Computed values

Crystal & Symmetry & Case & Method & Remark & Result \\
\hline
Pd5Au2Cu & Pbam, #55 & Ni atom occupying a Pd lattice site (Ni_Pd) (site 3 of 3), 1/20 substitution & r²SCAN+rVV10 & - & substitution energy 0.3 eV \\
ordered Sn0.6Si0.4 & Imma, #74 & neutral Si vacancy defect (Vac_Si) (site 1 of 2), supercell of 30 atoms, under tin-rich conditions & MACE-MPA-0 (machine-learned potential) & doubtful: a label or description may not fit the structure that was computed & defect formation energy 0.4 eV \\
FrVTe2 & C2/c, #15 & (100)-oriented surface, 11.3 Å thick layer & GGA-PBEsol & - & surface energy 0.2 J/m² \\
Ti5In & - & thin (010)-oriented layer, thickness ~12 Å, Sc replacing the outermost Ti atoms & r2SCAN meta-GGA & - & density of states within about 0.2 eV of the Fermi level 0.828 states/eV per atom; spin polarisation near the Fermi level 16.64 %; largest spin moment on one atom 1.145 μB \\
Y4HfZrAs5P & Cm, #8 & - & MACE-MPA-0 (machine-learned potential) & - & transverse speed of sound in a polycrystal 3.082 km/s; elastic Debye temperature 359.7 K \\
CaCo2SiP & I4mm, #107 & (100)-oriented surface, 5.7 Å thick layer & DFT-LDA & doubtful: it includes the strain energy of another functional's geometry & surface energy 2.0 J/m² \\
Ta3V2N5 & P-6m2 & - & AM05+U & - & density of states within about 0.4 eV of the Fermi level 0.121 states/eV per atom \\
HgGe2S2 & R-3m, #166 & (11-20)-oriented surface, 3.6 Å thick layer & GGA-PBEsol & - & ionization potential 4.7 eV \\
Cu2PdSn & Pmn21 & neutral Sn vacancy, 32-atom cell, from the pure elements & r2SCAN meta-GGA & - & defect formation energy 1.8 eV \\
La8As3Se5 & R-3m, #166 & Te atom occupying a Se lattice site (Te_Se) (site 1 of 3), 1/10 substitution & r²SCAN+rVV10+SOC & doubtful: it includes the strain energy of another functional's geometry & substitution energy 1.1 eV \\
Fe3N2 & Pnma, #62 & - & r2SCAN meta-GGA & - & computed band gap 0.0 eV \\
BaOsRhP2 & I-4m2, #119 & - & r2SCAN meta-GGA & - & volume 20 Å³ per atom \\
ZrTi2C3 & I4/mmm & Si substituting for C (next to 2 Ti and 4 Zr), 1 in 15 & DFT-LDA & doubtful: it includes the strain energy of another functional's geometry & substitution energy 3.4 eV \\
Zr2N2AtI & C2/c, #15 & - & r²SCAN+rVV10 & - & computed band gap 1.4 eV \\
double perovskite MgLa2GeO6 & - & Eu atom occupying a La lattice site (Eu_La), 1/6 substitution & r2SCAN meta-GGA & - & net spin moment of the cell 6 μB; largest spin moment on one atom 6.080 μB \\
Mg4Zn3 & P6_3/m, #176 & (0001)-oriented surface, 11.5 Å thick layer & optB88-vdW & - & work function 3.4 eV \\